Q: What does PET-OMat give for orthorhombic Cu4NiO5 in #59 (temperature: 1200)?
A: The CTE anisotropy Δα (max − min over a, b and c) between 300 K and 1200 K, from MD using a universal MLIP is 37.6 ppm/°C.

Task: estimate the r²SCAN+rVV10 result for orthorhombic Tl4HgTeSe2 in #72.
Answer: volume 30.1 Å3/atom

Task: estimate the spin-polarised G0W0 from r²SCAN result for ilmenite-type NiMnO3 (start: r²SCAN).
Answer: energy separation from the CBM up to the lowest empty d state in one-shot GW on r2SCAN 0.00 eV

Task: estimate the DFT-PBE result for tetragonal Cs5GdSe4 in #115.
Answer: net magnetic moment μ 0.70 μB per atom

Q: What does r²SCAN+U give for Rb5Ni2Pd3F15 in P63/mmc?
A: The calculated band gap Eg is 2.11 eV.

Q: What does DFT-r2SCAN give for trigonal U3B2C in #156?
A: The E_form is -0.26 eV/atom.

Q: What does HSEsol give for CsBaBr3 in P21/m?
A: The net magnetic moment μ is 0.00 μB per atom.

Q: What does DFT-r2SCAN give for SrZn2 in Cmcm (no spin)?
A: The calculated band gap Eg is 0.00 eV.

Q: What does r²SCAN+rVV10 give for monoclinic MnHfO4 in #13?
A: The E_form is -2.92 eV/atom.

Q: What does DFT-r2SCAN give for tetragonal EuNi2As2 in #139?
A: The largest site-resolved magnetic moment is 6.74 Bohr magnetons, the saturation magnetisation μ_0M_s is 0.00 T, the abs(P(EF)) is 0.0 % and the energetic preference for ferromagnetism over the lowest-lying alternative ordering is -10 meV per magnetic atom.

Task: estimate the DFT-PBE result for orthorhombic Yb2Pt in #70.
Answer: volume 25.1 Å3/atom

In the lab, RbBrCl2 (phase not stated) shows a formation enthalpy of -116.2 kcal/mol (298 K).
Task: estimate the DFT-r2SCAN result for RbBrCl2 in R-3m.
Answer: E_form -1.22 eV/atom

Q: What does r²SCAN+D4 give for NbSe2 in P-3m1?
A: The E_form is -1.01 eV/atom.

Task: estimate the r²SCAN+rVV10 result for Cr(NH3)2F3 in C2/m.
Answer: D_calc 2.45 g/cm3, signed distance to the hull of all other phases (positive above) 2 meV atom⁻¹ and cohesive energy Ec 3.87 eV/atom

Task: estimate the r²SCAN+rVV10 result for trigonal Cr3TeCl7 in #156.
Answer: net magnetic moment μ 0.00 μB per atom

Q: What does DFT-r2SCAN give for LaNiAl3 in I4mm?
A: The D_calc is 4.80 g/cm3, the signed distance to the hull of all other phases (positive above) is 47 meV atom⁻¹, the cohesive energy Ec is 4.44 eV/atom and the N(EF) is 0.52 per eV per atom.

Task: estimate the the Bethe-Salpeter equation (on r²SCAN's bands) result for orthorhombic Li2CO3 in #20.
Answer: lowest singlet exciton binding energy from the Bethe–Salpeter equation 3.818 eV, energy offset ΔE of the lowest optically bright exciton from the lowest singlet state 1673 meV, total oscillator strength of the lowest bright exciton 0.12 per nm³, oscillator strength f of the lowest-energy bright exciton, maximized over light polarization 0.4 per nm³ and exciton singlet–triplet splitting 287.9 meV

Task: estimate the DFT-PBE result for trigonal SnB2O3F2 in #157.
Answer: D_calc 4.19 g/cm3, signed distance to the hull of all other phases (positive above) -11 meV atom⁻¹ and cohesive energy Ec 5.76 eV/atom

In experiments on PbTe (Fm-3m), the density is 8.16 g/cm³ (given as specific gravity) and the cohesive energy is 465 kJ/mol, or 2.41 eV per atom (heats of formation).
Q: What does DFT-PBE give for rock-salt PbTe in #225?
A: The D_calc is 7.84 g/cm3, the signed distance to the hull of all other phases (positive above) is -250 meV atom⁻¹ and the cohesive energy Ec is 3.09 eV/atom.

Q: What does DFT-PBEsol give for hexagonal Nb4VS8 in #194?
A: The E_form is -1.27 eV/atom.

Q: What does DFT-r2SCAN give for monoclinic Re2O(PO4)2F in #5?
A: The net magnetic moment μ is 0.00 μB per atom.

Task: estimate the HSEsol result for AgBiSn2Se4 in R3m.
Answer: volume 25.3 Å3/atom

Task: estimate the DFT-PBE result for monoclinic Ho4OsBr4 in #15.
Answer: E_form -1.28 eV/atom

Q: What does r²SCANh give for hexagonal LiMgSb in #186?
A: The net magnetic moment μ is 0.00 μB per atom.